DFT results

crystal; case; functional; remark; result
bare TiN(100) surface; "W atom (in C5O5W; bonded to 5 C, and to Ti of the surface) of the adsorbed product of the step W(CO)6 → W(CO)5* + CO*, coverage 0.86 per nm²"; RPBE ΔSCF on r²SCAN+rVV10 geometries; "its lab check passed, but had no case like this; the program warned about the relaxation's electronic state; its calibration, in a metal, may not carry over; the product may have lower forms; less sure for a transition metal in a compound"; core-level W 4f7/2 binding energy (from the Fermi level, calibrated to one measured line) 31.23 eV
monoclinic HfO2(-111) hydroxylated to 2.3 bridged and 2.3 terminal OH groups/nm²; "W atom (in C5O5W; bonded to 5 C, and to O of the surface) of the adsorbed product of the step W(CO)6 → W(CO)5* + CO, coverage 0.76 per nm²"; r²SCAN ΔSCF on r²SCAN+rVV10 geometries; "its lab check passed, but had no case like this; its calibration, in a metal, may not carry over; the product may have lower forms; less sure for a transition metal in a compound"; core-level W 4f7/2 binding energy (from the vacuum level of the adsorbate-free surface, calibrated to one measured line) 36.79 eV
bare β-Si3N4 (0001) surface; W atom (bonded to 4 N, and to 3 N of the surface) of intact adsorbed W(NtBu)2(NMe2)2, coverage 0.67 per nm²; r²SCAN ΔSCF on r²SCAN+rVV10 geometries; "its lab check passed, but had no case like this; the surface is metastable, as it has a lower form; partly dissociated, with a bond stretched by over 18%; its calibration, in a metal, may not carry over; less sure, as electrons probably drifted into a level that the hole pulls down; less sure for a transition metal in a compound"; core-level W 4f7/2 binding energy (from the vacuum level of the adsorbate-free surface, calibrated to one measured line) 40.05 eV
bare W(110); "surface W atom (bonded to 10 W, and to S of the adsorbate; level with the adsorbate-free surface's top heavy atom; one of 2 alike) beside intact adsorbed BuSH, coverage 0.88 per nm²"; r²SCAN ΔSCF on r²SCAN+rVV10 geometries; "its lab check passed, but had no case like this; at best metastable, as a reacted form is lower"; "core-level W 4f7/2 binding energy (from the Fermi level, calibrated to one measured line) 31.16 eV; core-level W 4f7/2 binding-energy shift (relative to the substrate's own line) -0.23 eV; initial-state part of the W 4f7/2 shift (relative to the substrate's own line) -0.10 eV; final-state (screening) part of the W 4f7/2 shift (relative to the substrate's own line) -0.13 eV"